Computed values

| compound | space group | system | theory | remark | result |
|---|---|---|---|---|---|
| ordered Sc0.5In0.5N | C2/c | neutral interstitial N, 32-atom simulation cell, with respect to the elemental phases | HSE06 | doubtful: it includes the strain energy of another functional's geometry | formation energy E_f 3.9 eV |
| HfMoO5 | Pm | - | SCAN | - | average volume per atom 13 Å³ per atom |
| RhPdZnGa | P4mm | (110) surface, 12.9 Å film | HSE06 | - | density of states within about 0.2 eV of the Fermi energy 0.232 states/eV per atom |
| CaMg5Sc4 | P4/mmm | neutral vacancy on the Mg sublattice (site 2 of 3), 40-atom simulation cell, with respect to the elemental phases | HSE06 | doubtful: it includes the strain energy of another functional's geometry | formation energy E_f 1.6 eV |
| SrCaPt2Al6 | Amm2 | - | LDA | doubtful: it includes the strain energy of another functional's geometry | mixing enthalpy with respect to I4mm SrPtAl3 and I4mm CaPtAl3 2.351 meV atom⁻¹ |
| V4AgTe8(001) surface | F-43m | thickness t = 10.9 Å | r2SCAN | - | density of states within about 0.2 eV of the Fermi energy 0.467 states/eV per atom; spin polarization near the Fermi level 18.26 %; max. atomic spin moment ms 2.024 μ_B |
| Cs2RuCl6(110) surface | Fm-3m | thickness t = 7.2 Å | AM05 | - | calculated VBM–CBM gap 0.0 eV |
| HfWCr4 | F-43m | neutral vacancy on the Cr sublattice, 24-atom simulation cell, with respect to the elemental phases | HSE06 | doubtful: it includes the strain energy of another functional's geometry | formation energy E_f 2.2 eV |
| Pd2Cu2InSn | I4mm | - | BEEF-vdW | - | density of states within about 0.2 eV of the Fermi energy 0.440 states/eV per atom |
| FeCo3Ni12 | Amm2 | - | HSE06 | doubtful: the run may have ended in a false, metastable or unconverged electronic or spin state | magnetic moment per atom 1.2 μ_B/atom |
| BaZnGa | P-6m2 | - | WC | - | density of states within about 0.4 eV of the Fermi energy 0.781 states/eV per atom |
| Fe3S4 | P63/m | - | SCAN+rVV10 | - | calculated VBM–CBM gap 0.0 eV |
| Ta2VMn2Co | Cmcm | - | SevenNet-0 (machine-learned potential) | - | formation energy from the elements -0.3 eV per atom |
| Y6In2O | Fm-3m | - | r2SCAN | - | a-axis length 9.682 Å |
| Cs4CrTe4(110) surface | I-42m | thickness t = 5.3 Å | BEEF-vdW | - | max. atomic spin moment ms 2.469 μ_B |
| MgLu2TiO6 | P21/c | - | HSE03 | - | calculated minimum direct band gap 4.976 eV |
| FeGaGe | Fddd | substitutional Si impurity at the Ge site, site fraction 1/12 | PBEsol | - | substitution energy -0.2 eV |
| MnPdTe2 | R3m | - | LDA | - | density of states within about 0.2 eV of the Fermi energy 0.463 states/eV per atom; average Fermi velocity 4.644 10⁵ m/s; spin polarization near the Fermi level 30.01 %; max. atomic spin moment ms 3.461 μ_B |
| Y3LuW4N12 | C2 | - | PBEsol | - | average volume per atom 14 Å³ per atom |
| Mg2MnCl6 | - | substitutional O impurity at the Cl site (next to 1 Mg and 2 Mn) in a sheet, site fraction 1/18 | vdW-DF-cx | - | total magnetic moment per cell 14 μ_B; max. atomic spin moment ms 4.496 μ_B |
| ZrTi2Nb2N5(110) surface | I4mm | thickness t = 6.5 Å | HSE06 | doubtful | density of states within about 0.2 eV of the Fermi energy 0.302 states/eV per atom |
| TiTe4(110) surface | P4/mcc | thickness t = 18.2 Å | WC | - | workfunction 4.3 eV |
| Sb2AsS2 | C2/m | 2D form, 2-layer slab | LDA | - | calculated VBM–CBM gap 0.7 eV |
| PbSnS2 | C2/m | (010) surface, 6.2 Å film | LDA | doubtful: it includes the strain energy of another functional's geometry | surface energy γ 0.6 J/m² |